At the RPBE level, Sc substituting for Al at the Σ3 (112)[1-10] symmetric tilt grain boundary in L12 Al3Sc (0.61 at/nm² of solute) (remark: not checked against measurements) shows an E_seg at the most stable site vs. the same site type in bulk Al3Sc (negative if bound) of -1.57 eV.